DFT results

Calculations on C6 Hf5 Nb1 (C2/m, monoclinic) with r²SCAN yield a lowest principal value of ρ<sub>e</sub>-ph at room temperature from the r2SCAN functional of 15.80 micro-ohm cm.